Calculated properties

Crystal & Symmetry & System & Theory & Remark & Result \\
\hline
(101) surface of α-cristobalite SiO2 with 4.9 Q³ silanols/nm² & - & band of the wag of SiH2 bonded to I and O (mixed with the bend of OH bonded to Si; one mode per cell) at the reacting site before the step O-SiH2I* + H2O → O-SiH2(OH)* + HI (earlier: SiH2I2 binds at O-H and loses I as HI), cell area 1.6 nm² & DFT-PBEsol & such values missed their lab check in r2SCAN+rVV10 & harmonic vibrational frequency 826 cm⁻¹ \\
hydroxylated α-Al2O3(0001), with 15.3 bridging OH per nm² & - & band of the O-H stretch of hydrogen-bonded OH bonded to two Al (one mode per cell) at the reacting site before the step O-H* + SiMe3(NMe2) → O-SiMe3* + HNMe2, 1.4 nm² cell & rev-vdW-DF2 & such values missed their lab check in r2SCAN+rVV10 & harmonic vibrational frequency 3429 cm⁻¹ \\
gaseous Rh(NO) & - & name: nitrosylrhodium & ωB97X-D3(BJ) & - & harmonic vibrational frequency of mode 1 of 3 (ascending order) 147 cm⁻¹; harmonic vibrational frequency of mode 2 of 3 (ascending order) 708 cm⁻¹; harmonic vibrational frequency of mode 3 of 3 (ascending order) 1890 cm⁻¹ \\
m-HfO2 & - & lithium–silicon complex (Li_i–Si_Hf), charge -1, C1 symmetry, local vibrational mode: the only one, mainly a stretch of O-Si & RPBE at r²SCAN's lattice & its lab check passed, but had no case like this; may lie within the host's longitudinal optical band & harmonic frequency 822 cm⁻¹ \\
wurtzite GaN & P63mc & Al on Ga's site next to interstitial H, charge +1, Cs symmetry, local vibrational mode: the 6th highest of 6, in a phonon gap & DFT-r2SCAN & its lab check passed, but had no case like this & harmonic frequency 391 cm⁻¹ \\
gaseous GaBr3 & - & name: gallium tribromide & ωB97X-D3(BJ) & - & harmonic vibrational frequency of mode 1 of 6 (ascending order) 83 cm⁻¹; harmonic vibrational frequency of mode 2 of 6 (ascending order) 83 cm⁻¹; harmonic vibrational frequency of mode 3 of 6 (ascending order) 114 cm⁻¹; harmonic vibrational frequency of mode 4 of 6 (ascending order) 240 cm⁻¹; harmonic vibrational frequency of mode 5 of 6 (ascending order) 368 cm⁻¹; harmonic vibrational frequency of mode 6 of 6 (ascending order) 369 cm⁻¹ \\
4H-SiC(0001) surface with each topmost Si atom terminated by one H & - & band of the antisymmetric deformation of CH3 bonded to Si (6 modes per cell) at the reacting site after the step Si-H* + SiMe3(NMe2) → Si-SiMe3* + HNMe2, cell area 1.0 nm² & rev-vdW-DF2 & the product may have lower forms & harmonic vibrational frequency (intensity-weighted average) 1406 cm⁻¹ \\
β-Si3N4(0001) functionalized with NH2 at 6.0/nm² and NH at 6.0/nm² & - & band of the bend of NH bonded to two Si (the 2nd highest in wavenumber of 3 such; one mode per cell) at the reacting site after the step N-H* + SiMe3Cl → N-SiMe2Cl* + CH4, cell area 1.5 nm² & DFT-PBEsol & such values missed their lab check in r2SCAN+rVV10; the product may have lower forms & harmonic vibrational frequency 1190 cm⁻¹ \\
gaseous CHClI⁺ & - & singlet, cation of: chloroiodomethyl radical & ωB97X-D3(BJ) & - & harmonic vibrational frequency of mode 1 of 6 (ascending order) 248 cm⁻¹; harmonic vibrational frequency of mode 2 of 6 (ascending order) 675 cm⁻¹; harmonic vibrational frequency of mode 3 of 6 (ascending order) 837 cm⁻¹; harmonic vibrational frequency of mode 4 of 6 (ascending order) 1021 cm⁻¹; harmonic vibrational frequency of mode 5 of 6 (ascending order) 1294 cm⁻¹; harmonic vibrational frequency of mode 6 of 6 (ascending order) 3182 cm⁻¹ \\
Si & - & germanium–boron complex (Ge_Si–B_Si), charge -1, C3v symmetry, local vibrational mode: the 2nd highest of 2 & PBEsol at r²SCAN's lattice & - & harmonic wavenumber for a supercell of 64 lattice sites with single-k-point sampling 548 cm⁻¹ \\
bare Cu(111) & - & band of the skeletal bend at CH bonded to two C (mixed with the skeletal bend at CH bonded to two C and Cu; skeletal bend at C bonded to two C and N; the highest in wavenumber of 5 such; one mode per cell) at the reacting site after the step aniline → NHPh* + H* (aniline dissociates at a bond to H), 0.9 nm² cell & r²SCAN+rVV10 & such values missed their lab check in r2SCAN+rVV10; the product may have lower forms & harmonic vibrational frequency 1005 cm⁻¹; harmonic wavenumber with deuterium substituted for hydrogen 961 cm⁻¹ \\
InGaZnO4 (indium gallium zinc oxide) & P2/m, no. 10 & oxygen–silicon complex (O_i–Si_Ga), Ga and Zn ordered in rows, charge +1, C1 but nearly Cs symmetry, local vibrational mode: the 3rd highest of 4 & HSE06 at r²SCAN's lattice & its lab check passed, but had no case like this & harmonic frequency 801 cm⁻¹ \\
clean Ru(0001) & - & band of the wag of NH2 bonded to two Ru (one mode per cell) at the reacting site after the step NH3 → NH2* + H* (NH3 dissociates at a bond to H), cell area 1.0 nm² & r²SCAN+rVV10 & such values missed their lab check in r2SCAN+rVV10; the product may have lower forms & harmonic vibrational frequency 724 cm⁻¹; harmonic wavenumber with deuterium substituted for hydrogen 562 cm⁻¹ \\
Mo(110), with half a layer of O in threefold hollows (2×1) & - & band of the symmetric Mo-O stretch of O bonded to three Mo (mixed with the motion of the slab's own bonds; 8 modes per cell), cell area 1.1 nm² & rev-vdW-DF2 & such values missed their lab check in r2SCAN+rVV10 & harmonic vibrational frequency (intensity-weighted average) 585 cm⁻¹ \\
Ge(100)-(2×1) with the dangling bond of each dimer atom saturated by H & - & band of the bend of GeH bonded to three Ge (2 modes per cell) at the reacting site before the step Ge-H* + HfCl4 → Ge-Cl* + HfHCl3, cell area 1.3 nm² & r²SCAN+rVV10 & - & harmonic vibrational frequency (intensity-weighted average) 555 cm⁻¹; harmonic wavenumber with deuterium substituted for hydrogen 396 cm⁻¹ \\
gaseous LaOCl & - & name: chlorooxolanthanum & ωB97X-D3(BJ) & - & harmonic vibrational frequency of mode 1 of 3 (ascending order) 126 cm⁻¹; harmonic vibrational frequency of mode 2 of 3 (ascending order) 316 cm⁻¹; harmonic vibrational frequency of mode 3 of 3 (ascending order) 819 cm⁻¹ \\
gaseous RhO(OH) & - & name: hydroxooxorhodium & ωB97X-D3(BJ) & - & harmonic vibrational frequency of mode 1 of 6 (ascending order) 156 cm⁻¹; harmonic vibrational frequency of mode 2 of 6 (ascending order) 390 cm⁻¹; harmonic vibrational frequency of mode 3 of 6 (ascending order) 655 cm⁻¹; harmonic vibrational frequency of mode 4 of 6 (ascending order) 732 cm⁻¹; harmonic vibrational frequency of mode 5 of 6 (ascending order) 987 cm⁻¹; harmonic vibrational frequency of mode 6 of 6 (ascending order) 3867 cm⁻¹ \\
AlN(10-10) passivated with one NH2 group on every outermost Al and one H atom on every outermost N & - & band of the scissor of NH2 bonded to Al (6 modes per cell) at the reacting site before the step N-H* + HfCl4 → N-HfCl3* + HCl, cell area 0.9 nm² & rev-vdW-DF2 & - & harmonic vibrational frequency (intensity-weighted average) 1518 cm⁻¹ \\
MgO (magnesium oxide) & - & hydrogen–nitrogen complex (H_i–N_O), charge 0, C3v symmetry, local vibrational mode: the 2nd highest of 2, a bend or wag of H across its bond to N, 2-fold degenerate & DFT-r2SCAN & - & harmonic frequency 1201 cm⁻¹; harmonic frequency with the defect's H replaced by D 875 cm⁻¹ \\